Computed values

Q: What does PBE+D3(BJ) give for In3TeSeS (Cm) (at 1.5 GPa)?
A: The calculated bandgap is 0.30 eV.

Task: estimate the HSE06@PBE result for monoclinic Mg<sub>5</sub>SnO<sub>6</sub> (Cm, #8).
Answer: calculated bandgap 2.71 eV